We ran HSE06 on a substitutional magnesium dopant (MgGe) in diamond-cubic Ge (Fd-3m) (at the measured lattice, charge -1, spin 1/2, about Cs symmetry, nucleus: Ge with 4 Ge at 2.45 Å, 3.89 Å from the atom with the most spin) (remark: not fully relaxed; probably depends on the cell's size; sensitive to the k-mesh; the isotropic part lacks core polarization) and found that its isotropic ⁷³Ge hyperfine coupling a is -2.84 MHz and its axial ⁷³Ge hyperfine coupling b (A∥ = a + 2b) is -1.95 MHz.